First-principles data

| Formula | Symmetry | System | Theory | Remark | Calculated Eg [eV] | expt. |
|---|---|---|---|---|---|---|
| Hf3RhFe2Al3 | P-62m | - | r²SCAN | - | 0.00 | - |
| YbHOSe | P2_1/m, No. 11 | - | HSE06 | 4f levels left out | 3.13 | - |
| YP5 | P2_1/m, No. 11 | +3% uniaxial strain along [100], other dimensions held | M06-2X | - | 2.74 | - |
| Sn2RbAgO3 | R-3m, No. 166 | - | rSCAN | - | 0.82 | - |
| Sr5N2Se2 | C2/m | - | HSE06 | - | 1.54 | - |
| cubic LaTiO3 | Pm-3m | at 8 GPa | HSE06 | - | 0.00 | LaTiO3 (perovskite) at ambient pressure: band gap 0.2 eV (Mott insulator) |
| Ta2Ti2SSe7 | P3m1, No. 156 | on the lattice of Hf2Ta2SSe7 | r²SCAN+D3(BJ) | - | 0.00 | - |
| VZr2S4Se2 | P3m1, No. 156 | - | HSE06+D3(BJ) | doubtful | 0.28 | - |
| Au3W | Pmmn, No. 59 | +1.5% uniaxial strain along [010], other dimensions held | BLYP | - | 0.00 | - |
| NaHCl2 | Pnnm, No. 58 | +4.5% uniaxial strain along [010], other dimensions held | HSE06 | - | 6.74 | - |
| Mo2W3Ta3 | Immm, No. 71 | - | r²SCAN+rVV10 | - | 0.00 | - |
| Cd2Ni3Cu3 | Pmmm, No. 47 | on the lattice of Pt3Ni3Cd2 | r²SCAN | - | 0.00 | - |
| V2MgO2F8 | C2/m, No. 12 | at 1 GPa | r²SCAN+D3(BJ) | - | 3.64 | - |
| InBi2S4Cl | C2/m, No. 12 | - | DSH | - | 2.50 | - |
| Al3GaMn4 | Pmmm, No. 47 | spins alternating (100) planes | PBEsol | - | 0.00 | - |
| PtRe3 | Pm-3m, No. 221 | - | HSE06 | - | 0.00 | - |
| Pt4HfScSi2 | Amm2, No. 38 | - | vdW-DF3-opt2 | - | 0.00 | - |
| ZnBeTe2 | P-4m2, No. 115 | -1.5% biaxial strain in the (001) plane | HSE06@PBE | - | 2.21 | - |
| In2SbTe3 | P-3m1 | - | HSE06 | - | 0.00 | - |
| Hg2Cd3SSe4 | R3m, No. 160 | - | PBEsol | - | 0.00 | - |
| Ba4Al6O12Te | I-43m | on the lattice of Sr4Al6O12Te | PBEsol0 | - | 4.54 | - |
| CrLi2Br4 | C2/m, No. 12 | +0.8% biaxial strain in the (010) plane | HSE06 | - | 2.99 | - |
| Lu2VNiO6 | R-3 | on the lattice of La2VNiO6 | HSE06 | - | 2.65 | - |
| Y5N | R-3m, No. 166 | -1.5% uniaxial strain along [1-100] | HSE06 | - | 0.00 | - |